Calculations on a 2D form of ordered GeSTe0.5Se0.5 (in-plane εxx = εyy = +1.6%) with PBE (remark: doubtful) yield a work function φ of 5.0 eV.
With PBE, we obtain for a 2D form of NbWS4 (in-plane εxx = εyy = +1.5%) a work function φ of 6.0 eV.
With PBEsol, we obtain for a 2D form of ordered Hf0.5Zr0.5SnSe4 (uniaxially strained in-plane by -2.4%, normal to a shortest lattice vector) a work function φ of 5.7 eV.
With PBE, we obtain for a sheet of SnSeTe (on the lattice of MoSeTe) (remark: doubtful) a work function φ of 5.4 eV.
With LDA, we obtain for a 2D form of IrO2 a work function φ of 6.6 eV.
With PBEsol, we obtain for a sheet of RuOCl2 (-1% biaxial strain in its plane) a work function φ of 5.7 eV.
Calculations on a 2D form of LiF2 with BLYP yield a work function φ of 9.7 eV.
With PBE, we obtain for a sheet of GaSbSe3 (+1% biaxial strain in its plane) a work function φ of 4.1 eV.
Calculations on a sheet of Nb2CS2 (+1% uniaxial strain along a shortest lattice vector) with r2SCAN yield a work function φ of 5.7 eV.
Calculations on a 2D form of HfSnSe2Te2 (uniaxially strained in-plane by +1%, normal to a shortest lattice vector) with PBE (remark: doubtful) yield a work function φ of 5.5 eV.
With PBE, we obtain for a sheet of ZrSnS2Se2 (-2% uniaxial strain along a shortest lattice vector) (remark: doubtful) a work function φ of 5.9 eV.
With r2SCAN, we obtain for a 2D form of TiSiTe (fixed ZrSiTe cell) a work function φ of 5.0 eV.